At the r2SCAN level, hexagonal Zr₃Rh₂IrZn₃ (No. 189) shows a Zr 4d orbital occupancy per atom of 3.1, an occupied Zr 4d band centre relative to E_F of -2.45 eV, a Rh 4d orbital occupancy per atom of 8.4, an occupied Rh 4d band centre relative to E_F of -2.94 eV, an Ir 5d orbital occupancy per atom of 8.4 and an occupied Ir 5d band centre relative to E_F of -2.69 eV.
At the r2SCAN level, rhombohedral SrMg₂Al₉ (No. 166) shows a magnitude of e²qQ/h at the Mg site of 0.248 MHz and a highest zero-field quadrupole resonance frequency of the Mg nuclei of 0.074 MHz.